First-principles data

clean RuAl(110) slab, Co atom (in C10H9Co2O4; bonded to 4 C and Co, and to 2 Al and 2 Ru of the surface) of reacted dicobalt hexacarbonyl tert-butylacetylene (split into C10H9Co2O4 (on Al and Ru), 2 × CO (on Ru) and H (on Ru)), coverage 1.00 per nm²
functional: PBEsol ΔSCF on r²SCAN+rVV10 geometries
remark: its lab check passed, but had no case like this; its calibration, in a metal, may not carry over; other products may be lower; less sure for a transition metal in a compound
Co 2p3/2 core-level binding energy (CLBE, Fermi-level reference, aligned to one measured peak): 779.04 eV

gaseous AlFCl2, name: dichlorofluoroaluminium
functional: B2GP-PLYP-D3(BJ)//ωB97X-D3(BJ)
remark: not checked against measurements
vertical electron affinity (VEA): 0.10 eV
adiabatic electron affinity (EA_a): 1.20 eV
vertical photodetachment energy of the anion: 2.48 eV